DFT results

Task: estimate the ωB97M-V//r²SCAN+rVV10 result for the reaction [CH3O3S]* + Mo(CO)6 → [CH3O3S]Mo(CO)5* + CO at a full inhibitor layer of methanesulfonic acid (bound by MeSO3H + OH* → CH3SO3* + H2O; 3.4 per nm²) on amorphous SiO2 with 4.1 OH per nm² (1.45 nm² cell) (remark: not checked against measurements; one patch of a glass that a learned potential made; the slab has a lower form).
Answer: E_TS − E(separated reactants) 0.77 eV, activation barrier relative to the adsorbed state 1.44 eV, reaction energy before product desorption, relative to the separated reactants 0.25 eV and ΔE, separated reactants → separated products 0.44 eV